First-principles data

Calculations on a Ga atom (bonded to 4 O; 3.17 Å from the defect) at an O vacancy (charge 0; the missing O was bonded to 3 Ga; nearest metals Ga at 1.4 Å, Ga at 1.6 Å, Ga at 2.8 Å, Ga at 3.2 Å and Ga at 3.4 Å) in amorphous In-Ga oxide (In:Ga = 1:5) with HSE06 on r2SCAN geometries (remark: such values missed their lab check; a learned potential made the glass) yield a quadrupole interaction constant C_Q of the ⁷¹Ga nucleus of -17.6 MHz.
Calculations on a Ga atom (neighbours O at 1.80, 1.81 and 1.87 Å; H at 1.67 Å; nearest metal Ga at 2.76 Å; 1.67 Å from the defect) at an O vacancy holding one H (charge +1; as H on metal; the missing O was bonded to 3 Ga; nearest metals Ga at 1.7 Å, Ga at 1.8 Å, Ga at 2.6 Å, Ga at 3.3 Å and Ga at 3.4 Å) in amorphous gallium-zinc oxide (5:1 Ga:Zn) with LAK on r2SCAN geometries (remark: such values missed their lab check; a learned potential made the glass; includes a lasting rearrangement of the glass) yield a quadrupole interaction constant C_Q of the ⁷¹Ga nucleus of -19.2 MHz and a η_Q of 0.49.